Computed values

We ran r²SCAN+rVV10 on BaPtSi (space group P213) and found that its density is 8.14 g/cm³, its energy above competing phases is -179 meV/atom, its cohesive energy is 5.44 eV/atom and its states at Fermi level is 0.20 per eV per atom. We ran r²SCAN on Ba8BiRh7F40 (space group P-1, #2) and found that its density is 5.19 g/cm³, its energy above competing phases is 87 meV/atom and its cohesive energy is 4.51 eV/atom. We ran B3LYP on Mg26NiSe27 (space group Fm-3m, #225) and found that its density is 4.14 g/cm³ and its energy above competing phases is 128 meV/atom. When Mn2Co3Al (space group P-3m1) is calculated with r²SCAN, the density is 7.63 g/cm³, the energy above competing phases is 38 meV/atom, the cohesive energy is 4.31 eV/atom and the states at Fermi level is 0.82 per eV per atom. We ran r²SCAN on Cr3Pd13 (space group Amm2) and found that its density is 10.80 g/cm³, its energy above competing phases is 11 meV/atom, its cohesive energy is 4.09 eV/atom and its states at Fermi level is 1.26 per eV per atom. When La2BiO5 (space group P2_1/c, #14) is calculated with HSE06, the density is 7.31 g/cm³ and the energy above competing phases is 106 meV/atom. We ran r²SCAN on hexagonal Sc3In (space group P6_3/mmc, #194) and found that its density is 4.48 g/cm³, its energy above competing phases is -24 meV/atom, its cohesive energy is 4.00 eV/atom and its states at Fermi level is 0.78 per eV per atom. Measurements on it find a density of 4.38 g/cm³ (hexagonal). We ran r²SCAN on Hf5O2 (space group C2/c, #15) and found that its density is 13.42 g/cm³, its energy above competing phases is 24 meV/atom, its cohesive energy is 7.00 eV/atom and its states at Fermi level is 0.26 per eV per atom. When In3Te2Se2 (space group C2/m, #12) is calculated with r²SCAN+rVV10, the density is 6.44 g/cm³, the energy above competing phases is 35 meV/atom, the cohesive energy is 3.12 eV/atom and the states at Fermi level is 0.21 per eV per atom. When La3HgN (space group Pm-3m, #221) is calculated with r²SCAN, the density is 7.89 g/cm³, the energy above competing phases is 31 meV/atom, the cohesive energy is 4.32 eV/atom and the states at Fermi level is 0.76 per eV per atom. When tin tetraborate (space group Pmn2_1, #31) is calculated with r²SCAN, the density is 4.44 g/cm³, the energy above competing phases is -1 meV/atom and the cohesive energy is 6.36 eV/atom. In the lab, it shows a density of 4.44 g/cm³ (β, calculated from X-ray cell). When Sr2ErMoO6 (space group P21/c) is calculated with r²SCAN, the density is 6.48 g/cm³, the energy above competing phases is -1 meV/atom and the states at Fermi level is 0.11 per eV per atom. When DyAgTe2 (space group P-421m) is calculated with r²SCAN, the density is 7.35 g/cm³ and the energy above competing phases is 3 meV/atom. In experiments on it, the density is 7.5 g/cm³ (tetragonal, AgGdTe2 type, X-ray). When PrSF (space group P4/nmm) is calculated with r²SCAN+rVV10, the density is 5.82 g/cm³ and the energy above competing phases is -66 meV/atom. In experiments on it, the density is 5.9 g/cm³ (tetragonal PbFCl type, X-ray density). When BaGdCuSe3 (space group Cmcm, #63) is calculated with r²SCAN+rVV10, the density is 6.36 g/cm³, the energy above competing phases is -64 meV/atom and the cohesive energy is 4.95 eV/atom. We ran r²SCAN on PtZr32Te31 (space group Cm, #8) (no spin) and found that its density is 7.44 g/cm³, its cohesive energy is 5.02 eV/atom and its states at Fermi level is 0.415 per eV per atom.